## (0001) surface of β-Si3N4 with NH2 and NH coverages of 6.0 and 6.0 nm⁻², surface N atom (bonded to 2 H and Si, and to Ta of the adsorbate; donating 2 H bonds to N; level with the adsorbate-free surface's top heavy atom) beside intact adsorbed TaF5, θ = 0.67 nm⁻²
r2SCAN on r2SCAN+rVV10 geometries results
atoms-in-molecules (AIM) charge on N in the ground state: -1.64 e
net Bader charge of the core-ionized nitrogen atom, core-hole charge included: -1.46 e